{"formula": "Gd4BiSbO4", "sg": "Pmmn", "case": "2 + 2 superlattice", "xc": "HSE06", "computed bandgap energy [eV]": 0.00}
{"formula": "MgSnSe2", "sg": "P4/mmm", "case": "periodic 1/1 multilayer", "xc": "PBEsol", "density of states N(E) averaged over approximately EF ± 0.4 eV [states/eV per atom]": 0.110}